{"formula": "calcium ruthenium technetium oxide (Ca2RuTcO6)", "sg": "P2_1/c, No. 14", "xc": "r2SCAN", "density [g/cm³]": 5.44, "energy above competing phases [meV/atom]": 6, "cohesive energy [eV/atom]": 5.62}
{"formula": "Sr3MgAs2F4", "sg": "R3m, No. 160", "xc": "r2SCAN+rVV10", "density [g/cm³]": 4.31, "energy above competing phases [meV/atom]": 145, "cohesive energy [eV/atom]": 4.59, "states at Fermi level [per eV per atom]": 0.16}
{"formula": "chromium(III) nitride (CrN)", "sg": "Pm-3m, No. 221", "xc": "r2SCAN", "density [g/cm³]": 5.88, "cohesive energy [eV/atom]": 4.35, "states at Fermi level [per eV per atom]": 0.388, "experiment": "CrN (NaCl type, Fm-3m): density = 6.1 g/cm³ (X-ray density, X-ray powder diffraction), cohesive energy = 5.14 eV per atom"}
{"formula": "SrAlSi5O2N7", "sg": "P1", "xc": "r2SCAN+rVV10", "density [g/cm³]": 3.30, "energy above competing phases [meV/atom]": 30, "cohesive energy [eV/atom]": 6.11}